First-principles data

compound & space group & system & method & remark & surface energy per unit area [J/m²] & experiment \\
\hline
WP (11$\bar{2}$0) & P$\bar{6}$m2, #187 & 6.4 Å film & revPBE & doubtful: it includes the strain energy of another functional's geometry & 2.21 & - \\
ordered Cs$_{0.75}$Rb$_{0.25}$Br$_{0.5}$I$_{0.5}$ (10$\bar{1}$0) & R$\bar{3}$m, #166 & 7.4 Å film & PBE & doubtful: it includes the strain energy of another functional's geometry & 0.19 & - \\
wurtzite ZnSe (10$\bar{1}$0) & - & 13.8 Å film & PET-OMAD-S (machine-learned potential) & - & 0.35 & ZnSe (F-43m): surface energy 0.6 J/m² ((110) face, fracture energy, fracture experiments) \\
MoB & I41/amd & (110) surface, 5.5 Å film & PBEsol & - & 3.15 & - \\
FeSb$_{2}$ (010) & Pnnm, #58 & 9.8 Å film & PET-OMat-S (machine-learned potential) & - & 0.87 & - \\
PtAu (10$\bar{1}$0) & R$\bar{3}$m, #166 & 4.9 Å film & PET-OMat-S (machine-learned potential) & - & 1.19 & - \\
rock salt MgO (110) & - & 6.0 Å film & r2SCAN & doubtful: it includes the strain energy of another functional's geometry & 2.45 & MgO (Fm-3m): mean surface energy 1 J/m² (298 K, in vacuum) \\
AgCuIn$_{4}$ (100) & I422, #97 & 10.3 Å film & SevenNet-0 (machine-learned potential) & - & 0.39 & - \\
Ti$_{3}$SeS$_{2}$ (010) & Cm, #8 & 8.2 Å film & PBEsol & - & 1.76 & - \\
ordered In$_{0.2}$Ga$_{0.4}$Al$_{0.4}$Sb (11$\bar{2}$0) & R3m, #160 & 6.6 Å film & PET-OMat-S+D3(BJ) (machine-learned potential) & - & 0.66 & - \\
Cu2ZrP2 & P-3m1 & (0001) surface, 6.1 Å film & PBEsol & - & 0.82 & - \\
TaSiC$_{2}$ (11$\bar{2}$0) & R3m, #160 & 6.4 Å film & PBEsol & - & 2.07 & - \\
CaBi2 & Cmcm & (001) surface, 9.0 Å film & PBEsol & - & 0.59 & - \\
C49 ZrSi$_{2}$ (001) & - & 11.0 Å film & r2SCAN & doubtful: it includes the strain energy of another functional's geometry & 1.53 & - \\
marcasite-type CuSe$_{2}$ (010) & - & 9.2 Å film & PET-OMat-S (machine-learned potential) & - & 0.11 & - \\
FePt$_{2}$Ni (110) & P4/mmm, #123 & 7.7 Å film & MACE-MPA-0 (machine-learned potential) & - & 2.05 & - \\
Ta$_{2}$O$_{5}$ (100) & Pmmn, #59 & 9.7 Å film & r2SCAN & doubtful: it includes the strain energy of another functional's geometry & 0.93 & - \\
cubic ZrC (110) & - & 9.9 Å film & LDA & doubtful: it includes the strain energy of another functional's geometry & 3.66 & ZrC (Fm-3m): mean surface energy 0.9 J/m² \\
ordered Hf$_{1.5}$Ti$_{0.5}$NbN$_{3}$ (100) & C2/m, #12 & 6.7 Å film & PBE & - & 1.37 & - \\
GaAlP2 & P3m1 & (11-20) surface, 9.7 Å film & MACE-MPA-0 (machine-learned potential) & - & 0.74 & - \\
LiCuH$_{2}$ (110) & I$\bar{4}$2d, #122 & 9.0 Å film & PBE & - & 0.56 & - \\
Hf$_{2}$ZrC$_{3}$ (10$\bar{1}$0) & P$\bar{3}$m1, #164 & 8.5 Å film & PET-OMAD-S (machine-learned potential) & - & 3.88 & - \\
fcc Ag (001) & - & 10.1 Å film & EAM (force field) & - & 0.70 & Ag (Fm-3m): mean surface energy 1.14 J/m² \\
TiMoN$_{2}$ (10$\bar{1}$0) & P$\bar{3}$m1, #164 & 9.8 Å film & PBE & doubtful: it includes the strain energy of another functional's geometry & 1.91 & - \\